amorphous InGaZnO4 with an O vacancy, quenched at a rate of 3 K/ps, 168-atom cell, configuration 7 by DD-PBE0 + transition-state theory with r²SCAN prefactors (remark: a learned potential made the glass; not checked against measurements) → diffusion activation energy of the defect (charge state +2, 100–400 °C) 1.34 eV, log10 of the diffusion pre-exponential factor D0 in cm²/s, charge state +2, 100 to 400 °C -2.7